gas-phase proton-transfer reaction B(CH3)3 + HI → BI(CH3)2 + CH4 | ωB97X-D3(BJ) | length of the newly formed B–I bond in the first product 2.15 Å | Mayer bond order of the new B-I bond in the first product 1.26 | q_B (Hirshfeld, product 1) 0.16 e | r(H–C) for the bond formed in the second product 1.10 Å | H–C Mayer bond order in the second product (new bond) 1.00